Relaxed structures from a DFT study of interstitial O near the interface of amorphous HfO2 on amorphous InGa3Zn2O8

They can include metastable forms and reference structures, such as a clean host or a free molecule. Learned potentials proposed many of the starting structures, and made any amorphous part.

A periodic cell (Ga60Hf80In20O321Zn40, charge -1, net moment 1 μB), relaxed in HSE06:
521
Lattice="11 11 0 -11 11 0 0 0 25.96" pbc="T T T"
O -4.73 8.379 0.006
O 6.286 8.387 0.012
Ga 0.875 15.806 0.131
Ga 0.855 4.876 0.177
O 0.615 1.34 0.387
O 1.747 12.386 0.431
Ga -9.212 9.326 0.54
Ga 1.794 9.393 0.57
O 4.493 5.763 0.742
O -6.721 10.987 0.653
O 4.345 10.987 0.662
O 4.503 16.743 0.722
O 0.508 8.086 0.826
O 0.566 18.98 0.775
O -7.558 8.458 0.899
O 3.436 8.476 0.923
O -0.74 16.803 0.914
O -0.742 5.861 0.955
Zn -6.277 12.904 0.961
Zn 4.743 12.895 1.026
In -1.308 13.305 1.005
In -1.277 2.446 1.099
O 7.699 9.958 1.313
O -3.357 9.944 1.355
O 1.823 16.438 1.647
O 1.808 5.516 1.673
O -3.825 5.862 1.713
Zn 7.277 11.846 1.698
O -3.815 16.834 1.692
Zn 7.091 7.94 1.764
Zn -3.942 7.972 1.792
In -1.251 9.81 1.811
In 9.764 9.816 1.825
Zn -3.8 11.826 1.751
O -10.002 10.331 1.925
O 0.983 10.4 1.949
Ga -6.529 9.769 2.083
Ga 4.496 9.781 2.094
Ga -9.625 12.275 2.131
O 6.259 13.621 2.132
Zn -5.336 15.592 2.057
Zn 5.704 15.575 2.076
O -7.878 13.017 2.175
O -4.859 13.63 2.156
Ga 0.501 17.717 2.227
Ga 0.49 6.785 2.26
Ga 1.572 12.267 2.28
O -1.948 18.775 2.322
O 0.576 3.016 2.401
In 3.449 6.772 2.445
O -1.987 7.783 2.367
O 3.302 13.076 2.396
O 0.559 13.872 2.365
In 3.456 17.765 2.419
Ga -2.109 5.629 2.533
O -1.703 11.83 2.47
O 9.34 11.862 2.48
O -2.101 14.66 2.476
Ga -2.094 16.544 2.484
O -2.081 3.739 2.573
Zn 2.588 3.837 2.695
Zn 2.66 14.87 2.688
O -5.81 8.076 2.868
O 5.208 8.077 2.869
O -5.269 11.043 3.016
O 5.788 11.032 3.022
O 1.707 7.853 3.147
O 1.693 18.806 3.127
O 4.197 4.908 3.368
O -7.704 10.158 3.448
O 3.305 10.198 3.44
O 4.247 15.953 3.38
O -0.402 16.707 3.499
O -0.412 5.802 3.557
Zn -3.474 13.901 3.563
Zn 7.552 13.886 3.621
Ga -9.524 9.619 3.713
Ga 1.476 9.643 3.735
Zn -6.984 12.006 3.691
Zn 4.147 11.976 3.829
Ga 0.166 14.98 3.824
Ga 0.13 4.067 3.88
O -0.707 9.633 3.985
O -0.709 20.626 3.979
O -9.842 11.738 4.067
O 1.181 11.719 4.139
O -2.821 6.047 4.307
O -2.796 17.006 4.262
In -1.965 7.957 4.501
Ga -4.274 10.625 4.482
Ga 6.787 10.607 4.478
In -0.924 11.777 4.486
In 10.084 11.787 4.5
O 1.895 15.24 4.531
In -1.939 18.915 4.463
O 1.868 4.261 4.572
Ga -5.587 7.853 4.713
Ga 5.443 7.854 4.707
O 7.113 8.841 4.676
O -3.933 8.861 4.693
O 3.465 6.888 4.891
O 3.449 17.9 4.896
O -0.764 2.954 5.042
O -2.975 11.907 4.96
O 8.035 11.937 4.96
O -0.753 13.931 5.022
O -4.374 14.54 5.089
O 6.599 14.558 5.106
Ga 3.432 5.043 5.153
Ga 3.437 16.059 5.154
O -7.324 12.943 5.279
O 3.703 12.886 5.403
Ga -3.766 16.174 5.535
Ga -3.79 5.189 5.558
O 1.609 9.286 5.593
O 1.593 20.285 5.574
O -5.119 6.423 5.728
O 5.914 6.418 5.706
O -5.145 11.224 5.987
O 5.893 11.186 5.981
In -9.106 12.232 6.01
Ga 2.762 8.016 6.134
In 1.897 12.192 6.072
Ga 2.745 19.025 6.138
Zn -5.931 13.894 6.151
Zn 5.061 13.925 6.207
O -6.442 8.684 6.345
O 4.581 8.672 6.334
O -1.271 18.873 6.429
O -1.278 7.891 6.458
O -0.198 0.315 6.558
O -0.206 11.306 6.574
Zn 0.012 9.306 6.699
Zn -0.008 20.311 6.671
Ga -0.552 3.388 6.806
O 4.072 4.518 6.823
Ga -3.564 12.087 6.761
Ga 7.445 12.079 6.77
Ga -0.55 14.387 6.784
O 4.044 15.539 6.836
Ga -6.272 10.367 7.12
Ga 4.746 10.355 7.117
O 1.049 2.62 7.317
O -0.459 5.131 7.301
O -3.055 5.178 7.276
O 1.04 13.62 7.325
O -0.455 16.129 7.286
O -3.05 16.176 7.261
Zn -5.348 7.232 7.42
Zn 5.671 7.208 7.407
O 3.027 10.945 7.415
O -7.988 10.988 7.383
O -1.907 2.316 7.583
Ga -1.878 6.601 7.62
O -4.684 13.315 7.569
O -1.913 13.324 7.566
O 6.326 13.303 7.579
Ga -1.874 17.599 7.608
O 2.055 7.418 7.719
O 2.037 18.426 7.719
O 8.309 10.746 7.796
O -2.71 10.76 7.806
O -3.602 7.64 8.232
O 7.409 7.635 8.226
Ga -1.102 11.649 8.197
Ga 9.915 11.635 8.2
Zn 0.925 5.892 8.281
Zn 0.925 16.884 8.277
O -5.237 10.38 8.619
O 5.78 10.378 8.616
In -3.31 3.596 8.68
O 0.419 9.781 8.675
In -3.308 14.599 8.67
O 0.398 20.8 8.659
Ga 4.218 4.66 8.756
Ga 4.2 15.67 8.774
O 4.552 6.644 8.883
O -6.459 6.658 8.897
Ga -3.557 9.405 8.86
Ga 7.449 9.399 8.857
Ga -8.81 10.33 8.899
Ga 2.205 10.307 8.934
Zn 1.784 2.648 9.018
Zn 1.776 13.652 9.026
O -0.804 6.885 9.212
Zn -5.53 12.542 9.185
Zn 5.475 12.528 9.187
O -7.226 13.874 9.153
O 3.771 13.873 9.153
O -0.802 17.886 9.203
Ga 2.857 7.373 9.457
O 6.01 15.635 9.548
Ga 2.847 18.386 9.451
O 2.374 5.456 9.598
O -7.553 9.175 9.588
O 3.462 9.153 9.622
O -4.98 15.63 9.552
O 2.37 16.458 9.598
Ga -0.276 8.678 10.021
O -9.047 11.771 9.969
O 1.955 11.771 9.973
O -1.099 11.985 10.028
O 9.905 11.982 10.032
Ga -0.276 19.682 10.011
O -2.05 9.308 10.129
O 8.95 9.306 10.129
O 7.179 13.05 10.098
O -3.821 13.055 10.09
In -4.677 6.634 10.192
In 6.322 6.631 10.194
O -2.134 4.152 10.444
O -2.132 15.155 10.437
O -4.571 8.827 10.483
O 6.432 8.819 10.484
O 1.336 7.814 10.607
O 1.333 18.823 10.601
Ga -1.445 5.859 10.68
Ga -6.131 9.887 10.664
Ga 4.878 9.877 10.688
Ga -1.443 16.86 10.672
O 1.13 3.141 10.757
O -6.175 11.708 10.773
O 4.827 11.697 10.773
O 1.12 14.145 10.759
Ga -2.691 11.94 11.015
Ga 8.314 11.932 11.016
Zn -10.514 11.442 11.133
Zn 0.482 11.449 11.131
O -2.855 6.847 11.17
In -7.69 12.995 11.211
In 3.316 12.993 11.205
O -2.853 17.845 11.167
Ga 1.846 4.801 11.402
Ga 1.841 15.8 11.409
Zn -3.753 14.48 11.562
Zn 7.256 14.47 11.571
O 3.534 4.015 11.699
O -0.02 5.318 11.685
Ga -3.044 8.805 11.679
Ga 7.957 8.796 11.681
O 3.533 15.016 11.693
O -0.024 16.327 11.688
O -5.904 6.668 11.872
O 5.091 6.669 11.873
O 0.1 9.601 11.852
O 0.096 20.6 11.851
In -0.706 3.141 12.038
In -0.713 14.15 12.043
O -3.299 10.687 12.207
O 7.701 10.678 12.205
O -6.464 9.376 12.38
O 4.555 9.382 12.407
Ga 4.724 5.055 12.536
Ga 1.14 8.032 12.495
O -2.631 13.106 12.498
O 8.377 13.094 12.501
Ga 4.724 16.055 12.531
Ga 1.141 19.037 12.492
O -0.002 1.286 12.815
O 2.113 6.315 12.823
O -0.005 12.296 12.813
O 2.114 17.322 12.817
O 2.816 11.944 12.916
O -8.178 11.953 12.93
O -4.776 15.113 12.976
O 6.215 15.099 12.969
Zn 5.705 8.048 13.205
Zn -5.298 8.06 13.19
O 1.273 3.708 13.337
O 1.28 14.722 13.334
O -0.403 7.403 13.399
O -3.39 8.24 13.364
O 7.612 8.231 13.367
O -0.4 18.412 13.406
Zn -0.601 10.422 13.466
Zn 10.399 10.415 13.47
Zn -7.53 10.224 13.624
Zn 3.464 10.225 13.632
O -1.292 4.203 13.8
O -1.29 15.21 13.809
Hf 0.257 5.518 13.865
Hf 0.258 16.527 13.87
O 2.117 19.623 14.048
Hf 1.565 1.931 14.115
O 2.114 8.613 14.055
Hf -3.576 11.803 14.096
Hf 7.422 11.789 14.092
Hf 1.575 12.94 14.103
O 4.303 5.242 14.379
O 4.306 16.247 14.374
Zn -2.079 7.453 14.536
Zn -2.071 18.461 14.545
Hf 3.179 6.923 14.719
O -2.058 10.691 14.726
O 8.942 10.681 14.73
O -5.264 13.028 14.72
O 5.741 13.012 14.716
Hf 3.187 17.933 14.709
O 4.922 7.93 14.978
O -6.075 7.951 14.966
Hf 5.74 15.007 15.043
O -10.452 10.814 15.063
O 0.555 10.811 15.051
Hf -5.255 15.019 15.052
O -4.864 10.624 15.277
O 6.143 10.604 15.272
O -2.521 13.138 15.334
O 8.477 13.128 15.332
O 1.661 5.67 15.362
O 1.663 16.695 15.361
O -7.684 10.583 15.52
O 3.309 10.578 15.525
O -7.977 13.444 15.507
O 3.041 13.434 15.491
O -3.666 5.049 15.566
O -0.923 5.949 15.6
O -3.67 16.059 15.594
O -0.92 16.954 15.612
O 0.406 13.213 15.744
O 0.393 2.212 15.761
Hf -1.862 4.084 15.799
Hf -1.859 15.094 15.811
Hf -1.041 11.86 16.104
Hf 9.945 11.854 16.113
Hf -6.398 11.996 16.119
Hf 4.625 11.97 16.126
O -3.047 7.9 16.16
Hf -9.416 9.464 16.153
Hf 1.575 9.458 16.151
O -3.036 18.894 16.169
Hf 6.166 8.848 16.448
Hf -4.835 8.868 16.442
O 2.689 7.666 16.606
O 2.713 18.69 16.594
O -0.008 8.111 16.702
O 0 19.123 16.712
O -5.592 14.941 17.035
O 5.426 14.947 17.023
O -0.046 4.135 17.058
Hf 0.677 6.209 17.072
Hf 1.842 13.997 17.143
O -0.038 15.12 17.054
Hf 0.683 17.209 17.084
Hf 1.82 3.007 17.158
O -5.522 7.181 17.539
O -0.877 10.383 17.48
O 10.09 10.395 17.514
O 5.482 7.185 17.566
O -5.08 12.193 17.63
O 5.984 12.205 17.609
O -2.555 4.291 17.699
Hf -1.866 8.502 17.746
O -2.558 15.273 17.713
Hf -4.15 5.63 17.796
Hf -4.158 16.615 17.82
Hf -1.864 19.493 17.761
O -1.478 1.856 17.879
O -6.052 9.69 17.944
O -3.508 9.706 17.913
O 4.934 9.724 17.903
O 7.483 9.675 17.921
O -8.841 10.123 17.876
O 2.185 10.059 17.886
O -1.475 12.823 17.878
O -7.521 12.89 17.894
O 3.531 12.88 17.872
O 2.161 4.85 18.019
O 2.183 15.848 17.991
Hf -7.319 8.07 18.44
Hf 3.658 8.111 18.452
O 1.081 12.762 18.507
O 1.029 1.794 18.557
O -2.765 6.861 18.679
O -2.77 17.837 18.694
Hf -5.742 13.832 18.811
Hf 5.307 13.838 18.8
Hf -0.949 3.673 18.901
O -0.253 5.799 18.904
Hf -0.94 14.636 18.898
O -0.256 16.763 18.902
O 1.647 7.563 19.033
O 1.651 18.51 18.978
Hf -4.608 10.925 19.249
Hf 6.429 10.945 19.228
Hf -0.95 11.393 19.25
Hf -8.351 11.51 19.322
Hf 2.711 11.493 19.29
Hf 10.082 11.453 19.253
O -4.917 15.744 19.436
O 6.078 15.78 19.403
O -0.883 8.487 19.558
O -0.873 19.409 19.559
O 3.819 6.458 19.671
O 3.831 17.453 19.672
O -4.11 13.085 19.804
O 6.941 13.105 19.805
Hf 1.761 5.671 19.93
Hf 1.776 16.617 19.913
O -6.405 11.94 19.997
O 4.668 11.925 19.963
O -7.754 9.412 20.084
O 3.29 9.443 20.1
O -10.226 10.765 20.143
O -2.657 10.815 20.138
O 0.785 10.817 20.147
O 8.386 10.81 20.122
O -2.16 4.542 20.241
O 0.706 3.938 20.327
O 0.75 14.885 20.262
O -2.143 15.501 20.27
Hf -1.553 6.518 20.445
O -1.103 13.062 20.422
O 4.226 14.442 20.423
O -6.828 14.453 20.436
Hf -1.544 17.48 20.446
O -1.145 2.108 20.47
Hf 0.955 19.762 20.518
Hf 0.923 8.821 20.573
O 6.172 9.743 20.93
O -4.87 9.766 20.963
O 2.431 12.618 21.04
O -8.688 12.636 21.124
Hf 4.702 5.339 21.191
Hf 4.745 16.319 21.171
O 0.386 6.827 21.287
O -2.933 7.719 21.326
Hf -3.455 14.289 21.275
Hf 7.624 14.27 21.3
O 0.4 17.766 21.263
O -2.918 18.678 21.344
Hf 0.604 13.233 21.457
Hf 0.528 2.352 21.561
O 2.652 16.574 21.736
O 2.631 5.633 21.756
Hf 8.129 9.624 21.81
Hf -6.633 9.052 21.853
Hf 4.391 9.062 21.871
Hf -2.832 9.663 21.859
O -0.699 20.482 21.933
O -4.358 4.918 21.965
O -5.703 7.187 22.006
O 5.289 7.187 22.014
O -0.739 9.551 21.972
Hf -6.84 13.016 21.996
Hf 4.227 13 21.997
O -4.407 15.92 21.994
O 2.271 19.416 22.137
O 2.285 8.467 22.156
O -1.874 5.709 22.435
O -6.854 10.966 22.505
O 4.28 10.962 22.523
O -4.84 13.159 22.491
O 6.246 13.154 22.51
O -1.901 16.674 22.497
Hf -3.762 6.693 22.924
O -2.383 13.792 22.91
O -6.814 14.984 22.898
O 4.268 14.98 22.875
O -2.305 2.85 22.965
O 0.594 11.848 23.024
Hf -3.778 17.684 22.956
Hf 1.609 6.817 23.09
O 0.389 14.407 23.057
Hf 1.621 17.745 23.064
O 0.415 0.956 23.243
O 0.45 3.511 23.16
O -3.754 8.705 23.516
O 7.186 8.723 23.473
O 8.7 10.73 23.501
O -2.343 10.806 23.558
Hf -1.333 15.306 23.835
Hf -0.307 21.145 23.753
Hf -1.391 4.435 23.912
Hf -0.315 10.267 23.885
O 3.169 12.704 23.905
O 0.309 19.174 23.948
O 0.275 8.252 23.977
O -6.725 8.928 23.999
O 4.31 8.944 24.017
O -7.869 12.717 24.032
O 3.089 6.389 24.412
Hf -3.952 13.194 24.382
Hf 7.085 13.206 24.423
O 3.097 17.37 24.39
O 0.309 5.817 24.517
O -5.208 5.976 24.454
O 5.771 5.967 24.477
Hf -7.103 10.861 24.539
O 0.274 16.749 24.475
Hf 3.904 10.887 24.559
O -4.994 11.304 24.625
Hf 1.213 13.087 24.608
Hf 1.239 2.209 24.676
O -2.492 6.476 24.695
O 6.098 11.313 24.687
O -2.574 17.638 24.746
Hf 4.115 4.514 24.773
Hf 4.12 15.472 24.752
O 1.966 10.178 24.902
O -9.115 10.266 24.946
O -2.997 3.917 25.1
Hf 7.503 9.948 25.137
O -2.945 14.893 25.058
Hf -3.544 9.975 25.171
Hf -6.373 7.453 25.333
O 2.303 14.849 25.325
Hf -0.834 7.378 25.396
Hf 4.622 7.485 25.361
O -5.607 14.029 25.388
O 5.383 13.991 25.411
Hf -0.821 18.332 25.378
O -0.344 3.521 25.549
O 2.315 3.841 25.479
O -0.209 11.811 25.518
O -1.373 20.403 25.524
O -1.512 9.332 25.558
O -0.279 14.415 25.553
Zn -3.821 5.495 25.807
Zn -3.783 16.457 25.782
O -2.978 12.261 25.931
O 8.22 12.294 25.893
